Simulation summary

We ran LDA on In₅Bi₃ in I4/mcm and found that its shear modulus is 9 GPa and its Young's modulus is 26 GPa.
When the (110) surface of CdBeS2 in I-42d is calculated with r2SCAN+rVV10, the surface energy is 0.7 J/m2.
We ran r²SCAN on Magnéli phase V5O9 in P-1 and found that its shear modulus is 97 GPa and its Young's modulus is 252 GPa.
When a (110) slab of HfSeI in P4₂/mmc is calculated with r2SCAN+rVV10, the work function is 4.8 eV.
When Li3FeN2 in Ibam is calculated with r²SCAN, the volume is 9 Å³/atom.
When a (111) slab of Pd₃Se₄ in Fd3̄m is calculated with RPBE, the adsorption energy of O by RPBE is 1.95 eV.
When a (121̄) slab of Sr₈Hf₇WN₁₆ in C2/m is calculated with r²SCAN, the surface energy is 0.8 J/m2.
We ran GGA-PBEsol on the (110) surface of Zr5N2 in C2/c and found that its surface energy is 2.1 J/m2.
When Mg₃In₂S₆ in C2/m is calculated with r²SCAN, the formation energy is -1.2 eV/atom.
We ran r²SCAN on the (20-21) surface of C6N16 in P63/m and found that its surface energy is 0.1 J/m2.
When a (151) slab of Mg₂Rh₃In in Cmmm is calculated with r²SCAN, the work function is 4.3 eV.
When Zr₇GeO₁₆ in P1 is calculated with r²SCAN, the volume is 12 Å³/atom.